Calculated properties

L12 CrPt$_{3}$ ((110) biaxial strain, ε = +1.5%) was studied in MS2, where its computed electronic band gap equals 0.00 eV.

Within HSE06, TiNb5In2 in I4/mmm is found to have a computed electronic band gap of 0.00 eV.

Mg6HgO7 in Immm was studied in HSE06, where its computed electronic band gap equals 2.26 eV.

AsCa$_{2}$Cu$_{2}$Sb in P-6m2 was studied in HSE06 (remark: doubtful), where its computed electronic band gap equals 0.39 eV.

Within PBEsol, spinel Mg$_{2}$O$_{4}$Si (-3.6% equibiaxial strain in (001), other strain components zero) is found to have a computed electronic band gap of 5.61 eV. In the lab, unstrained Mg2O4Si (forsterite, Pnma) shows a band gap of 7.8 eV.

Ag$_{2}$CaLa in Immm was studied in HISS, where its computed electronic band gap equals 0.00 eV.

BeCd3S4 in P-43m (-0.5% biaxial strain in the (001) plane) was studied in M08-HX, where its computed electronic band gap equals 4.86 eV.

Within B3PW91, Bi$_{2}$Ge$_{2}$O$_{7}$ in C2/m (with the lattice vectors of Bi$_{2}$Si$_{2}$O$_{7}$) is found to have a computed electronic band gap of 3.50 eV.

Within HSE06, AlO$_{3}$Pb in P-31m is found to have a computed electronic band gap of 1.44 eV.

Within PBEsol, BrCsF$_{2}$ in Pnnm (pressurized to 6 GPa) is found to have a computed electronic band gap of 3.24 eV.

GaAlInBP4 in Pm was studied in HSE06, where its computed electronic band gap equals 1.26 eV.

AgI$_{6}$LaRb$_{2}$ in P-3m1 was studied in HSE06, where its computed electronic band gap equals 3.54 eV.